Simulation summary

Calculations on ZrSe₂ (space group R3̄m) with vdW-DF2 yield a Hill shear modulus of 12.25 GPa, a polycrystalline Young's modulus (Hill) of 31.93 GPa, an elastic stiffness c11 of 93.00 GPa, an elastic stiffness c12 of 20.32 GPa and an elastic stiffness c13 of 8.15 GPa.
Calculations on Fe₂Pr₂O₃Se₂ (space group I4/mmm) (under biaxial strain of +1.5% in the (001) plane) with HISS yield a magnetization M of 1.3 Bohr magnetons per atom.
With LDA, we obtain for CaRbSbBr₆ (space group P3̄1m) (remark: doubtful: it includes the strain energy of another functional's geometry) an E_form of -1.6 eV per atom.
Calculations on thiourea (CH₄N₂S) (space group Pnma) (uniaxial strain ∥ [001]: +2.4%) with HSE06+D3 yield a calculated direct band gap of 4.699 eV.
Calculations on CaYCo (space group Cmcm) (no spin) with r²SCAN yield a calculated band gap of 0.0 eV.
Calculations on Ru₂B₃ (space group P6₃/mmc) with vdW-DF-cx yield a DOS within ~0.2 eV of E_F of 0.208 states/eV per atom.
Calculations on RuZrSr₂O₆ (space group Fm3̄m) with r2SCAN+rVV10 yield a calculated band gap of 0.0 eV.
Calculations on CuFe₄Sc₅ (space group P4/mmm) with HSE (remark: doubtful: the cell isn't fully relaxed) yield a DOS within ~0.2 eV of E_F of 0.641 states/eV per atom, a spin polarisation of the electronic states near the Fermi level of -14.35 % and a largest on-site spin moment of 3.241 μ_B.
Calculations on HgP2 (space group R3m) with rev-vdW-DF2 yield a Hill shear modulus of 16.22 GPa, a polycrystalline Young's modulus (Hill) of 41.37 GPa, an elastic stiffness c11 of 110.0 GPa, an elastic stiffness c12 of 21.13 GPa and an elastic stiffness c13 of 8.27 GPa.
Calculations on K₂Mg₂SbBi (space group P4mm) with GGA-PBEsol (remark: without LO-TO splitting) yield a highest-frequency Γ mode without LO–TO splitting of 258 1/cm.
Calculations on Fe₅Pt (space group C2/m) (NSP calculation) with LDA (remark: doubtful: it includes the strain energy of another functional's geometry) yield a total energy with respect to the ferromagnetically initialised solution of -60.42 meV per Fe atom.
With evGW0@PBEsol, we obtain for PdTeO3 (space group P21/m) (+2% biaxial strain in the (001) plane) a calculated direct band gap of 2.215 eV and a median of the energy distribution of optical transitions of 6.642 eV.